{"compound": "He + B system (two neutral atoms in free space)", "system": "lowest electronic state found, spin-unrestricted", "method": "scalar-relativistic r²SCAN", "net number of unpaired spins at a separation of 0.6 Å": 3, "net number of unpaired spins at a separation of 0.7 Å": 3, "net number of unpaired spins at a separation of 0.8 Å": 3, "net number of unpaired spins at a separation of 0.9 Å": 3, "net number of unpaired spins at a separation of 1 Å": 1, "net number of unpaired spins at a separation of 1.1 Å": 1}
{"compound": "C + Ca system (two neutral atoms in free space)", "system": "lowest electronic state found, spin-unrestricted", "method": "scalar-relativistic r²SCAN", "net number of unpaired spins at a separation of 1.2 Å": 0.00, "net number of unpaired spins at a separation of 1.3 Å": 0.00, "net number of unpaired spins at a separation of 1.4 Å": 0.00, "net number of unpaired spins at a separation of 1.5 Å": 0.00, "net number of unpaired spins at a separation of 1.6 Å": 0.00, "net number of unpaired spins at a separation of 1.8 Å": 2}
{"compound": "Ta + Au system (two neutral atoms in free space)", "system": "lowest electronic state found, spin-unrestricted", "method": "scalar-relativistic LDA", "remark": "unlike r2SCAN's", "net number of unpaired spins at a separation of 0.6 Å": 0.00, "net number of unpaired spins at a separation of 1.6 Å": 2, "net number of unpaired spins at a separation of 1.8 Å": 2, "net number of unpaired spins at a separation of 2 Å": 2}
{"compound": "an isolated pair of neutral Be and Hf atoms", "system": "lowest electronic state found, spin-unrestricted", "method": "scalar-relativistic PBE0", "remark": "unlike r2SCAN's", "net number of unpaired spins at a separation of 2 Å": 4}
{"compound": "an isolated pair of neutral Li and Ca atoms", "system": "lowest electronic state found, spin-unrestricted", "method": "scalar-relativistic LDA", "remark": "unlike r2SCAN's", "net number of unpaired spins at a separation of 1.6 Å": 1}
{"compound": "an isolated pair of neutral La and Lu atoms", "system": "lowest electronic state found, spin-unrestricted", "method": "scalar-relativistic MP2", "remark": "unlike r2SCAN's", "net number of unpaired spins at a separation of 0.6 Å": 2, "net number of unpaired spins at a separation of 0.7 Å": 2, "net number of unpaired spins at a separation of 1.3 Å": 0.00, "net number of unpaired spins at a separation of 1.8 Å": 0.00, "net number of unpaired spins at a separation of 2.4 Å": 0.00, "net number of unpaired spins at a separation of 2.6 Å": 0.00}
{"compound": "an isolated pair of neutral Ar and Pd atoms", "system": "lowest electronic state found, spin-unrestricted", "method": "scalar-relativistic r²SCAN", "net number of unpaired spins at a separation of 0.6 Å": 0.00, "net number of unpaired spins at a separation of 0.7 Å": 0.00, "net number of unpaired spins at a separation of 0.8 Å": 0.00, "net number of unpaired spins at a separation of 0.9 Å": 0.00, "net number of unpaired spins at a separation of 1 Å": 0.00, "net number of unpaired spins at a separation of 1.1 Å": 0.00}
{"compound": "neutral Ni atom interacting with a second neutral Ni atom in vacuum", "system": "lowest electronic state found, spin-unrestricted", "method": "scalar-relativistic r²SCAN", "net number of unpaired spins at a separation of 0.25 Å": 4, "net number of unpaired spins at a separation of 0.4 Å": 2, "net number of unpaired spins at a separation of 0.45 Å": 0.00, "net number of unpaired spins at a separation of 0.5 Å": 2, "net number of unpaired spins at a separation of 0.6 Å": 2, "net number of unpaired spins at a separation of 0.7 Å": 2}
{"compound": "F + V system (two neutral atoms in free space)", "system": "lowest electronic state found, spin-unrestricted", "method": "scalar-relativistic PBE0", "remark": "unlike r2SCAN's", "net number of unpaired spins at a separation of 0.5 Å": 2, "net number of unpaired spins at a separation of 1.3 Å": 2}
{"compound": "an isolated pair of neutral I and Os atoms", "system": "lowest electronic state found, spin-unrestricted", "method": "scalar-relativistic MP2", "remark": "unlike r2SCAN's", "net number of unpaired spins at a separation of 1.2 Å": 1, "net number of unpaired spins at a separation of 1.6 Å": 1}
{"compound": "Ge + Cd system (two neutral atoms in free space)", "system": "lowest electronic state found, spin-unrestricted", "method": "scalar-relativistic r²SCAN", "net number of unpaired spins at a separation of 0.8 Å": 0.00, "net number of unpaired spins at a separation of 0.9 Å": 0.00, "net number of unpaired spins at a separation of 1 Å": 2, "net number of unpaired spins at a separation of 1.1 Å": 2, "net number of unpaired spins at a separation of 1.2 Å": 2, "net number of unpaired spins at a separation of 1.3 Å": 2}
{"compound": "an isolated pair of neutral O and Na atoms", "system": "lowest electronic state found, spin-unrestricted", "method": "scalar-relativistic r²SCAN", "net number of unpaired spins at a separation of 1.4 Å": 1, "net number of unpaired spins at a separation of 1.5 Å": 1, "net number of unpaired spins at a separation of 1.6 Å": 1}
{"compound": "an isolated pair of neutral Y and Ta atoms", "system": "lowest electronic state found, spin-unrestricted", "method": "scalar-relativistic r²SCAN", "remark": "spin-contaminated, so the true ground state's may differ", "net number of unpaired spins at a separation of 1.4 Å": 0.00, "net number of unpaired spins at a separation of 1.5 Å": 0.00, "net number of unpaired spins at a separation of 1.6 Å": 0.00, "net number of unpaired spins at a separation of 1.8 Å": 0.00}
{"compound": "an isolated pair of neutral Co and Xe atoms", "system": "lowest electronic state found, spin-unrestricted", "method": "scalar-relativistic r²SCAN", "net number of unpaired spins at a separation of 2.4 Å": 3, "net number of unpaired spins at a separation of 2.6 Å": 3, "net number of unpaired spins at a separation of 2.8 Å": 3}
{"compound": "Be + Ir system (two neutral atoms in free space)", "system": "lowest electronic state found, spin-unrestricted", "method": "scalar-relativistic r²SCAN", "net number of unpaired spins at a separation of 0.15 Å": 1, "net number of unpaired spins at a separation of 0.2 Å": 1, "net number of unpaired spins at a separation of 0.25 Å": 1, "net number of unpaired spins at a separation of 0.3 Å": 1, "net number of unpaired spins at a separation of 0.35 Å": 1, "net number of unpaired spins at a separation of 0.4 Å": 1}
{"compound": "O + Rh system (two neutral atoms in free space)", "system": "lowest electronic state found, spin-unrestricted", "method": "scalar-relativistic r²SCAN", "net number of unpaired spins at a separation of 1 Å": 1, "net number of unpaired spins at a separation of 1.1 Å": 3, "net number of unpaired spins at a separation of 1.2 Å": 3, "net number of unpaired spins at a separation of 1.3 Å": 3, "net number of unpaired spins at a separation of 1.4 Å": 3, "net number of unpaired spins at a separation of 1.5 Å": 3}
{"compound": "Cd + Os system (two neutral atoms in free space)", "system": "lowest electronic state found, spin-unrestricted", "method": "scalar-relativistic LDA", "remark": "unlike r2SCAN's", "net number of unpaired spins at a separation of 0.8 Å": 0.00, "net number of unpaired spins at a separation of 1.4 Å": 0.00, "net number of unpaired spins at a separation of 1.6 Å": 0.00, "net number of unpaired spins at a separation of 2 Å": 2, "net number of unpaired spins at a separation of 2.2 Å": 2}
{"compound": "Al + Cd system (two neutral atoms in free space)", "system": "lowest electronic state found, spin-unrestricted", "method": "scalar-relativistic MP2", "remark": "unlike r2SCAN's", "net number of unpaired spins at a separation of 1.5 Å": 1}
{"compound": "As + Hg system (two neutral atoms in free space)", "system": "lowest electronic state found, spin-unrestricted", "method": "scalar-relativistic ωB97M-V", "remark": "unlike r2SCAN's", "net number of unpaired spins at a separation of 0.35 Å": 3, "net number of unpaired spins at a separation of 2.2 Å": 1}
{"compound": "Cr + Ir system (two neutral atoms in free space)", "system": "lowest electronic state found, spin-unrestricted", "method": "scalar-relativistic r²SCAN", "net number of unpaired spins at a separation of 0.7 Å": 3, "net number of unpaired spins at a separation of 0.8 Å": 3, "net number of unpaired spins at a separation of 0.9 Å": 3, "net number of unpaired spins at a separation of 1 Å": 3, "net number of unpaired spins at a separation of 1.1 Å": 3, "net number of unpaired spins at a separation of 1.2 Å": 3}
{"compound": "Rb + Ru system (two neutral atoms in free space)", "system": "lowest electronic state found, spin-unrestricted", "method": "scalar-relativistic r²SCAN", "net number of unpaired spins at a separation of 1.4 Å": 1, "net number of unpaired spins at a separation of 1.5 Å": 1, "net number of unpaired spins at a separation of 1.6 Å": 1, "net number of unpaired spins at a separation of 1.8 Å": 1, "net number of unpaired spins at a separation of 2 Å": 1, "net number of unpaired spins at a separation of 2.2 Å": 3}
{"compound": "Ni + Tl system (two neutral atoms in free space)", "system": "lowest electronic state found, spin-unrestricted", "method": "scalar-relativistic Hartree-Fock", "remark": "unlike r2SCAN's", "net number of unpaired spins at a separation of 1.8 Å": 3, "net number of unpaired spins at a separation of 2 Å": 3, "net number of unpaired spins at a separation of 2.2 Å": 3}
{"compound": "Ta + Ir system (two neutral atoms in free space)", "system": "lowest electronic state found, spin-unrestricted", "method": "scalar-relativistic ωB97M-V", "remark": "unlike r2SCAN's", "net number of unpaired spins at a separation of 0.45 Å": 0.00}
{"compound": "Be + Sn system (two neutral atoms in free space)", "system": "lowest electronic state found, spin-unrestricted", "method": "scalar-relativistic r²SCAN", "net number of unpaired spins at a separation of 0.125 Å": 0.00, "net number of unpaired spins at a separation of 0.15 Å": 0.00, "net number of unpaired spins at a separation of 0.2 Å": 0.00, "net number of unpaired spins at a separation of 0.25 Å": 0.00, "net number of unpaired spins at a separation of 0.3 Å": 0.00, "net number of unpaired spins at a separation of 0.35 Å": 0.00}